compound  symmetry  case  method  remark  result  lab value
Pd3Ni4  R3m  (11-20) surface, 6.6 Å film  PET-OMat-S (machine-learned potential)  -  surface energy per unit area 1.74 J m-2  -
tricopper silicide (Cu$_{3}$Si)  -  (0001) slab, about 8 Å thick, with Au for the outermost Cu  r2SCAN-L  -  N(E) within ~0.2 eV of E$_{F}$ 0.345 states/eV per atom  -
(001) Mn$_{4}$CuS$_{8}$ surface  F$\bar{4}$3m  13.8 Å film  WC  not the ground state  magnetization M 0.93 Bohr magnetons per atom  -
Mg$_{3}$CdSn$_{2}$O$_{8}$  C2/m  $\mathrm{In_{Sn}}$ center, 1 in 4  HISS  -  theoretical maximum gap around the Fermi energy 2.805 eV; theoretical HOMO-LUMO energy gap ΔE$_{HL}$ 0.994 eV; total spin moment m$_{s}$ of the cell 1 μ_B; largest local spin magnetic moment μ$_{spin}$ 0.256 μ_B  -
Y$_{8}$GeAs$_{3}$Te$_{4}$  R$\bar{3}$m  -  SOGGA11  -  N(E) within ~0.4 eV of E$_{F}$ 0.328 states/eV per atom  -
monocalcium aluminate (CaAl$_{2}$O$_{4}$)  P2$_{1}$/m  -  SevenNet-0+D3(BJ) (machine-learned potential)  -  formation enthalpy -3.17 eV per atom  CaAl2O4 (orthorhombic): formation enthalpy = -2326 kJ/mol
Ba$_{2}$Bi$_{2}$NiTe$_{2}$O$_{12}$  R$\bar{3}$  -  DFT (PBEsol)  -  magnetization M 0.11 Bohr magnetons per atom  -
Cs$_{8}$Al$_{8}$AsTe$_{15}$  P1  -  HSE12s  -  theoretical maximum gap around the Fermi energy 1.554 eV; theoretical HOMO-LUMO energy gap ΔE$_{HL}$ 1.380 eV; largest local spin magnetic moment μ$_{spin}$ 0.419 μ_B  -